Simulation summary

When monoclinic CsLi2(OH)3 in P21/m, no. 11 is calculated with r²SCAN, the vibrational frequency with the highest IR intensity is 424 cm⁻¹, the IR intensity of the most intense mode is 633 km/mol, the infrared intensity sum is 3059 km/mol and the highest LO frequency of the IR-active modes is 3822 cm⁻¹. We ran PBEsol + spin-orbit coupling on Mg3PtAu2 in P4/mmm and found that its maximum phonon energy is 38 meV.